Computed values

CH2CHCC* → CHCHCC* + H* on Si/Ti-terminated Ti5Si3(0001) was studied in harmonic transition-state theory on optB88-vdW//rev-vdW-DF2 (remark: the same calculation in rev-vdW-DF2 missed its lab check on barriers; the program warned about an electronic state), where its log₁₀ of the forward rate constant k_f (s⁻¹) at 200 °C equals 2.0, its log₁₀ of the forward rate constant k_f (s⁻¹) at 300 °C equals 3.9, its log₁₀ of the forward rate constant k_f (s⁻¹) at 400 °C equals 5.2 and its log10 of the reverse rate coefficient in s⁻¹ per surface site at 300 °C, for unit coverages of the reacting species equals -3.0. Within harmonic transition-state theory on optB88-vdW//rev-vdW-DF2, decomposition of adsorbed W(CO)3 to adsorbed W(CO)2 and adsorbed CO on the W(110) surface (remark: the same calculation in rev-vdW-DF2 missed its lab check on barriers; only an estimate, as no saddle converged) is found to have a log₁₀ of the forward rate constant k_f (s⁻¹) at 200 °C of 7.6, a log₁₀ of the forward rate constant k_f (s⁻¹) at 300 °C of 8.6, a log₁₀ of the forward rate constant k_f (s⁻¹) at 400 °C of 9.3 and a log10 of the reverse rate coefficient in s⁻¹ per surface site at 300 °C, for unit coverages of the reacting species of 7.1. decomposition of adsorbed CH2CCH to adsorbed CH2C and adsorbed CH on Al/Ru-terminated RuAl(110) was studied in harmonic transition-state theory on r2SCAN+rVV10//rev-vdW-DF2 (remark: the same calculation in rev-vdW-DF2 missed its lab check on barriers; the slab's lower magnetic state isn't used), where its log₁₀ of the forward rate constant k_f (s⁻¹) at 200 °C equals 3.9, its log₁₀ of the forward rate constant k_f (s⁻¹) at 300 °C equals 5.5, its log₁₀ of the forward rate constant k_f (s⁻¹) at 400 °C equals 6.6 and its log10 of the reverse rate coefficient in s⁻¹ per surface site at 300 °C, for unit coverages of the reacting species equals -0.9. surface decomposition of AlClF2* to AlClF* + F* on the Al termination of Ni2Al3(10-11) was studied in harmonic transition-state theory on optB88-vdW//rev-vdW-DF2 (remark: the same calculation in rev-vdW-DF2 missed its lab check on barriers), where its log₁₀ of the forward rate constant k_f (s⁻¹) at 200 °C equals 7.5, its log₁₀ of the forward rate constant k_f (s⁻¹) at 300 °C equals 8.5, its log₁₀ of the forward rate constant k_f (s⁻¹) at 400 °C equals 9.2, its log10 of the reverse rate coefficient in s⁻¹ per surface site at 300 °C, for unit coverages of the reacting species equals 11.2 and its log10 of the probability of reaction per surface impingement from the gas at 300 °C equals 0.0. Within harmonic transition-state theory on RPBE//rev-vdW-DF2, the reaction AlCl3* → AlCl2* + Cl* on Al/Rh-terminated RhAl(110) precovered with 15.8 Rh per nm² (1.01 nm² cell) (remark: an adsorbed state may be short-lived; may be too fast, as any rise to the separated fragments isn't counted) is found to have a log₁₀ of the forward rate constant k_f (s⁻¹) at 200 °C of 11.8, a log₁₀ of the forward rate constant k_f (s⁻¹) at 300 °C of 12.0 and a log₁₀ of the forward rate constant k_f (s⁻¹) at 400 °C of 12.1. Within harmonic transition-state theory on optB88-vdW//rev-vdW-DF2, the reaction CH3CCHCCH2* → CH2CCHCCH2* + H* on Al/Cu-terminated η2-CuAl(001) (axes b < c < a) (remark: the same calculation in rev-vdW-DF2 missed its lab check on barriers) is found to have a log₁₀ of the forward rate constant k_f (s⁻¹) at 200 °C of 1.3, a log₁₀ of the forward rate constant k_f (s⁻¹) at 300 °C of 3.2, a log₁₀ of the forward rate constant k_f (s⁻¹) at 400 °C of 4.6 and a log10 of the reverse rate coefficient in s⁻¹ per surface site at 300 °C, for unit coverages of the reacting species of 5.1. the reaction Ti(cyclo[CCHCHCHCH])* → Ti* + cyclo[CCHCHCHCH]* on Si/Ti-terminated C54-TiSi2(131) (axes a < b < c) was studied in harmonic transition-state theory on rev-vdW-DF2 (remark: this method missed its lab check on barriers; DFT didn't follow the whole path), where its log₁₀ of the forward rate constant k_f (s⁻¹) at 200 °C equals -6.2, its log₁₀ of the forward rate constant k_f (s⁻¹) at 300 °C equals -2.8, its log₁₀ of the forward rate constant k_f (s⁻¹) at 400 °C equals -0.4 and its log10 of the reverse rate coefficient in s⁻¹ per surface site at 300 °C, for unit coverages of the reacting species equals 1.7. the reaction Ni(dmap)2* → Ni(CH3N(CH3)CH2C(CH3)O)(dmap)* + H* on Al/Ni-terminated NiAl(110) precovered with 2.4 CH3 per nm² (1.64 nm² cell, dmap: 1-dimethylamino-2-propoxide) was studied in harmonic transition-state theory on r2SCAN+rVV10//rev-vdW-DF2 (remark: the same calculation in rev-vdW-DF2 missed its lab check on clean surfaces' barriers; may be too fast, as any rise to the separated fragments isn't counted), where its log₁₀ of the forward rate constant k_f (s⁻¹) at 200 °C equals 1.1, its log₁₀ of the forward rate constant k_f (s⁻¹) at 300 °C equals 3.2 and its log₁₀ of the forward rate constant k_f (s⁻¹) at 400 °C equals 4.7. decomposition of adsorbed Hf(HCl)(NH2)Cl to adsorbed Hf(NH2)Cl and adsorbed HCl on Hf/N-terminated HfN(100) was studied in harmonic transition-state theory on optB88-vdW//rev-vdW-DF2 (remark: the same calculation in rev-vdW-DF2 missed its lab check on barriers; freeing the products takes more than this barrier; a reactant or product has no intact minimum; further bonds break past the saddle), where its log₁₀ of the forward rate constant k_f (s⁻¹) at 200 °C equals 10.9, its log₁₀ of the forward rate constant k_f (s⁻¹) at 300 °C equals 11.2 and its log₁₀ of the forward rate constant k_f (s⁻¹) at 400 °C equals 11.4. Within harmonic transition-state theory on r2SCAN+rVV10//rev-vdW-DF2, the reaction Rh(acac)(cod)* → Rh(cod)* + acac* on Rh(211) precovered with 7.3 CO per nm² (1.78 nm² cell, acac: acetylacetonate, cod: 1,5-cyclooctadiene) (remark: the same calculation in rev-vdW-DF2 missed its lab check on clean surfaces' barriers; no saddle, and the path may rise further; the slab's lower magnetic state isn't used; may be too fast, as any rise to the separated fragments isn't counted) is found to have a log₁₀ of the forward rate constant k_f (s⁻¹) at 200 °C of 6.7, a log₁₀ of the forward rate constant k_f (s⁻¹) at 300 °C of 7.7, a log₁₀ of the forward rate constant k_f (s⁻¹) at 400 °C of 8.5 and a base-10 logarithm of the reaction probability per incident gas molecule at 300 °C, if not blocked by the layer of 0.0. the reaction CH3CH(CH3)OH* → CH3CH(CH3)O* + H* on Ru(0001) precovered with 9.8 O per nm² (1.02 nm² cell) was studied in harmonic transition-state theory on optB88-vdW//rev-vdW-DF2 (remark: the same calculation in rev-vdW-DF2 missed its lab check on clean surfaces' barriers; may be too fast, as any rise to the separated fragments isn't counted), where its log₁₀ of the forward rate constant k_f (s⁻¹) at 200 °C equals 0.2, its log₁₀ of the forward rate constant k_f (s⁻¹) at 300 °C equals 2.4 and its log₁₀ of the forward rate constant k_f (s⁻¹) at 400 °C equals 3.9. the reaction MoO2Cl2* → MoOCl2* + O* on Si-terminated Mo3Si(110) precovered with 7.4 CH3 per nm² (surface cell area 1.35 nm²) was studied in harmonic transition-state theory on r2SCAN+rVV10//rev-vdW-DF2 (remark: the same calculation in rev-vdW-DF2 missed its lab check on clean surfaces' barriers; the surface itself rearranges; the layer rearranges into a higher form than its reference, and a lower one may exist; the layer has a lower arrangement that the search missed; the barrier may be far too high, as the path may not begin at the reactant's lowest pose; the barrier may be far too high, as the top wasn't joined to the reactant; no saddle, as the path falls straight to the products; may be too fast, as any rise to the separated fragments isn't counted), where its log₁₀ of the forward rate constant k_f (s⁻¹) at 200 °C equals 4.2, its log₁₀ of the forward rate constant k_f (s⁻¹) at 300 °C equals 5.6 and its log₁₀ of the forward rate constant k_f (s⁻¹) at 400 °C equals 6.6. the SiHF3* → SiF3* + H* elementary reaction on Si-terminated ZrSi2 ((021) facet, axes c < a < b) was studied in harmonic transition-state theory on r2SCAN+rVV10//rev-vdW-DF2 (remark: the same calculation in rev-vdW-DF2 missed its lab check on barriers), where its log₁₀ of the forward rate constant k_f (s⁻¹) at 200 °C equals 10.2, its log₁₀ of the forward rate constant k_f (s⁻¹) at 300 °C equals 10.5, its log₁₀ of the forward rate constant k_f (s⁻¹) at 400 °C equals 10.7, its log10 of the reverse rate coefficient in s⁻¹ per surface site at 300 °C, for unit coverages of the reacting species equals -0.3 and its log10 of the probability of reaction per surface impingement from the gas at 300 °C equals -2.7. Within harmonic transition-state theory on RPBE//rev-vdW-DF2, the reaction Ir(EtCp)(chd)* + O* → Ir(chd)* + cyclo[C(CH2CH3)(O)CHCHCHCH]* on Ir(111) precovered with 7.4 O per nm² (1.61 nm² cell, chd: 1,3-cyclohexadiene) (remark: includes a transfer of charge that depends on the cell, and is probably overstated; an adsorbed state may be short-lived; the path may rise further; only an estimate, as no saddle converged; may be too fast, as any rise to the separated fragments isn't counted) is found to have a lg(k_f/s⁻¹) at 200 °C, site-normalised, unit coverages of -11.1, a lg(k_f/s⁻¹) at 300 °C, site-normalised, unit coverages of -6.8 and a lg(k_f/s⁻¹) at 400 °C, site-normalised, unit coverages of -3.9. the reaction AlH(CH3)2* → Al(CH3)2* + H* on Al/Sc-terminated Al3Sc(111) precovered with 3.0 (Cp) per nm² (surface cell area 2.03 nm²) was studied in harmonic transition-state theory on RPBE//rev-vdW-DF2 (remark: the surface itself rearranges; may include a further rebuilding of the surface), where its log₁₀ of the forward rate constant k_f (s⁻¹) at 200 °C equals 11.2, its log₁₀ of the forward rate constant k_f (s⁻¹) at 300 °C equals 11.5, its log₁₀ of the forward rate constant k_f (s⁻¹) at 400 °C equals 11.7, its log10 of the reverse rate coefficient in s⁻¹ per surface site at 300 °C, for unit coverages of the reacting species equals 10.5 and its base-10 logarithm of the reaction probability per incident gas molecule at 300 °C, if not blocked by the layer equals -4.8. Within harmonic transition-state theory on rev-vdW-DF2, the reaction TiBr4* → TiBr3* + Br* on Al-terminated Al3Ti(110) precovered with 3.6 CH3CH(CH2)CH3 per nm² (surface cell area 1.4 nm²) (remark: this method missed its lab check on clean surfaces' barriers; the program warned about an electronic state; an adsorbed state may be short-lived; the layer rearranges into a higher form than its reference, and a lower one may exist; may be too fast, as any rise to the separated fragments isn't counted) is found to have a log₁₀ of the forward rate constant k_f (s⁻¹) at 200 °C of 0.4, a log₁₀ of the forward rate constant k_f (s⁻¹) at 300 °C of 2.3 and a log₁₀ of the forward rate constant k_f (s⁻¹) at 400 °C of 3.7. Within harmonic transition-state theory on RPBE//rev-vdW-DF2, the reaction Hf(N(CH3)2)2(Cp)* → Hf(N(CH3)2)(Cp)* + N(CH3)2* on Si-terminated HfSi(210) (axes b < c < a) is found to have a log₁₀ of the forward rate constant k_f (s⁻¹) at 200 °C of 4.5, a log₁₀ of the forward rate constant k_f (s⁻¹) at 300 °C of 6.1, a log₁₀ of the forward rate constant k_f (s⁻¹) at 400 °C of 7.2 and a log10 of the reverse rate coefficient in s⁻¹ per surface site at 300 °C, for unit coverages of the reacting species of 3.7. Within harmonic transition-state theory on RPBE//rev-vdW-DF2, AlHBr* → AlBr* + H* on the Al-terminated D0₂₃ ZrAl3(110) surface is found to have a log₁₀ of the forward rate constant k_f (s⁻¹) at 200 °C of 11.0, a log₁₀ of the forward rate constant k_f (s⁻¹) at 300 °C of 11.4, a log₁₀ of the forward rate constant k_f (s⁻¹) at 400 °C of 11.7 and a log10 of the reverse rate coefficient in s⁻¹ per surface site at 300 °C, for unit coverages of the reacting species of 11.7. Within harmonic transition-state theory on rev-vdW-DF2, dissociation of adsorbed Co(CO) into Co* and CO* on Co(0001) (remark: this method missed its lab check on barriers; a ligand is bound by another atom than usual) is found to have a log₁₀ of the forward rate constant k_f (s⁻¹) at 200 °C of 11.8, a log₁₀ of the forward rate constant k_f (s⁻¹) at 300 °C of 12.0 and a log₁₀ of the forward rate constant k_f (s⁻¹) at 400 °C of 12.1. the reaction Ru(Me-amd)2(CO)2* → Ru(Me-amd)(CO)2* + Me-amd* on Ru/Si-terminated CsCl-type RuSi(110) (Me-amd: N,N'-dimethylacetamidinate) was studied in harmonic transition-state theory on rev-vdW-DF2 (remark: this method missed its lab check on barriers; the path may rise further; only an estimate, as no saddle converged), where its log₁₀ of the forward rate constant k_f (s⁻¹) at 200 °C equals 8.1, its log₁₀ of the forward rate constant k_f (s⁻¹) at 300 °C equals 8.8, its log₁₀ of the forward rate constant k_f (s⁻¹) at 400 °C equals 9.3, its log10 of the reverse rate coefficient in s⁻¹ per surface site at 300 °C, for unit coverages of the reacting species equals -13.1 and its log10 of the probability of reaction per surface impingement from the gas at 300 °C equals -2.5. Within harmonic transition-state theory on rev-vdW-DF2, the fragmentation CHCCHCHC(a) → CHCCH(a) + CHC(a) on (10-11)-oriented ε-TaN with nitrogen termination (remark: this method missed its lab check on barriers; the barrier may be far too high, as the path may not begin at the reactant's lowest pose) is found to have a log₁₀ of the forward rate constant k_f (s⁻¹) at 200 °C of 3.8, a log₁₀ of the forward rate constant k_f (s⁻¹) at 300 °C of 5.6, a log₁₀ of the forward rate constant k_f (s⁻¹) at 400 °C of 6.8 and a log10 of the reverse rate coefficient in s⁻¹ per surface site at 300 °C, for unit coverages of the reacting species of 2.4. Within harmonic transition-state theory on optB88-vdW//rev-vdW-DF2, the dissociation of adsorbed SiCl3CH3 into adsorbed SiCl2CH3 and Cl on Mo/Si-terminated tetragonal MoSi2(110) (remark: the same calculation in rev-vdW-DF2 missed its lab check on barriers; the saddle has no imaginary mode on a rigid slab) is found to have a log₁₀ of the forward rate constant k_f (s⁻¹) at 200 °C of 7.5, a log₁₀ of the forward rate constant k_f (s⁻¹) at 300 °C of 8.4, a log₁₀ of the forward rate constant k_f (s⁻¹) at 400 °C of 9.0, a log10 of the reverse rate coefficient in s⁻¹ per surface site at 300 °C, for unit coverages of the reacting species of 5.1 and a log10 of the probability of reaction per surface impingement from the gas at 300 °C of 0.0. the loss of one H atom from adsorbed CH3OH to the Mo(110) surface, leaving CH2OH* and H*, at a C6H6 precoverage of 1.7 per nm² (surface cell area 1.75 nm²) was studied in harmonic transition-state theory on RPBE//rev-vdW-DF2, where its log₁₀ of the forward rate constant k_f (s⁻¹) at 200 °C equals 4.3, its log₁₀ of the forward rate constant k_f (s⁻¹) at 300 °C equals 5.7, its log₁₀ of the forward rate constant k_f (s⁻¹) at 400 °C equals 6.6 and its log10 of the reverse rate coefficient in s⁻¹ per surface site at 300 °C, for unit coverages of the reacting species equals 2.9. Within harmonic transition-state theory on RPBE//rev-vdW-DF2, Si3H8* → SiH3SiH2* + SiH3* on the (111) face of NiSi, Ni/Si-terminated, with 6.9 Cl nm⁻² preadsorbed (surface cell area 1.16 nm²) (remark: an adsorbed state may be short-lived; the reactant is unbound in this method, so this means little) is found to have a log₁₀ of the forward rate constant k_f (s⁻¹) at 200 °C of -15.8, a log₁₀ of the forward rate constant k_f (s⁻¹) at 300 °C of -11.1 and a log₁₀ of the forward rate constant k_f (s⁻¹) at 400 °C of -7.7. Within harmonic transition-state theory on rev-vdW-DF2, the reaction SiI2N(C(CH3)(NCH(CH3)2))(CH(CH3)2)* → SiIN(C(CH3)(NCH(CH3)2))(CH(CH3)2)* + I* on Co/Si-terminated CoSi(100) (remark: this method missed its lab check on barriers; close to its periodic image, so may depend on the cell's size) is found to have a log₁₀ of the forward rate constant k_f (s⁻¹) at 200 °C of 10.8, a log₁₀ of the forward rate constant k_f (s⁻¹) at 300 °C of 11.1, a log₁₀ of the forward rate constant k_f (s⁻¹) at 400 °C of 11.4 and a log10 of the reverse rate coefficient in s⁻¹ per surface site at 300 °C, for unit coverages of the reacting species of 5.1. the reaction Cu(hfac)(vtms)* → Cu(CF3C(O)CC(CF3)O)(vtms)* + H* on Cu(111) (hfac: hexafluoroacetylacetonate, vtms: vinyltrimethylsilane, SiC5H12) was studied in harmonic transition-state theory on r2SCAN+rVV10//rev-vdW-DF2 (remark: the same calculation in rev-vdW-DF2 missed its lab check on barriers), where its log₁₀ of the forward rate constant k_f (s⁻¹) at 200 °C equals -6.9, its log₁₀ of the forward rate constant k_f (s⁻¹) at 300 °C equals -3.5, its log₁₀ of the forward rate constant k_f (s⁻¹) at 400 °C equals -1.1, its log10 of the reverse rate coefficient in s⁻¹ per surface site at 300 °C, for unit coverages of the reacting species equals -2.6 and its log10 of the probability of reaction per surface impingement from the gas at 300 °C equals -6.6. Within harmonic transition-state theory on optB88-vdW//rev-vdW-DF2, decomposition of adsorbed CHC(O)CCHCHC to adsorbed CCHCHCCO and adsorbed CH on the Pt(111) surface (remark: the same calculation in rev-vdW-DF2 missed its lab check on barriers) is found to have a log₁₀ of the forward rate constant k_f (s⁻¹) at 200 °C of 3.5, a log₁₀ of the forward rate constant k_f (s⁻¹) at 300 °C of 5.2, a log₁₀ of the forward rate constant k_f (s⁻¹) at 400 °C of 6.5 and a log10 of the reverse rate coefficient in s⁻¹ per surface site at 300 °C, for unit coverages of the reacting species of -1.3. Within harmonic transition-state theory on RPBE//rev-vdW-DF2, the reaction Al(N(CH3)2)(hfac)* → Al(hfac)* + N(CH3)2* on Al/Cu-terminated θ-CuAl2(101) (hfac: hexafluoroacetylacetonate) is found to have a log₁₀ of the forward rate constant k_f (s⁻¹) at 200 °C of 3.6, a log₁₀ of the forward rate constant k_f (s⁻¹) at 300 °C of 5.3, a log₁₀ of the forward rate constant k_f (s⁻¹) at 400 °C of 6.6 and a log10 of the reverse rate coefficient in s⁻¹ per surface site at 300 °C, for unit coverages of the reacting species of 9.7. Within harmonic transition-state theory on RPBE//rev-vdW-DF2, the reaction Al(CH3CH(CH2)CH3)3Cl* → Al(CH3CH(CH2)CH3)3* + Cl* on Al/Ir-terminated IrAl(110) (remark: a bond is so stretched that an adsorbate may be little more than its pieces; the saddle has no imaginary mode on a rigid slab; the barrier may be too low, as DFT didn't follow the whole path) is found to have a log₁₀ of the forward rate constant k_f (s⁻¹) at 200 °C of 9.1, a log₁₀ of the forward rate constant k_f (s⁻¹) at 300 °C of 9.8 and a log₁₀ of the forward rate constant k_f (s⁻¹) at 400 °C of 10.3. the reaction Ti(CH3)2Cp2* → Ti(cyclo[CCHCHCHCH])(CH3)2(Cp)* + H* on N/Ti-terminated TiN(100) was studied in harmonic transition-state theory on r2SCAN+rVV10//rev-vdW-DF2 (remark: the same calculation in rev-vdW-DF2 missed its lab check on barriers), where its log₁₀ of the forward rate constant k_f (s⁻¹) at 200 °C equals 1.8, its log₁₀ of the forward rate constant k_f (s⁻¹) at 300 °C equals 3.5, its log₁₀ of the forward rate constant k_f (s⁻¹) at 400 °C equals 4.8, its log10 of the reverse rate coefficient in s⁻¹ per surface site at 300 °C, for unit coverages of the reacting species equals 4.0 and its log10 of the probability of reaction per surface impingement from the gas at 300 °C equals -4.7. surface decomposition of SiBrI3* to SiBrI2* + I* on the Si termination of Mo5Si3(110) was studied in harmonic transition-state theory on optB88-vdW//rev-vdW-DF2 (remark: the same calculation in rev-vdW-DF2 missed its lab check on barriers; the barrier may be too low, as DFT didn't follow the whole path), where its log₁₀ of the forward rate constant k_f (s⁻¹) at 200 °C equals 9.7, its log₁₀ of the forward rate constant k_f (s⁻¹) at 300 °C equals 10.3, its log₁₀ of the forward rate constant k_f (s⁻¹) at 400 °C equals 10.6, its log10 of the reverse rate coefficient in s⁻¹ per surface site at 300 °C, for unit coverages of the reacting species equals 5.3 and its log10 of the probability of reaction per surface impingement from the gas at 300 °C equals 0.0.